Computed values

Task: estimate the DFT-r2SCAN result for LaNb6Sn6 (Immm).
Answer: mean Bader basin volume (La) 22.0 Å³, mean Bader basin volume (Nb) 17.9 Å³ and mean Bader basin volume (Sn) 25.5 Å³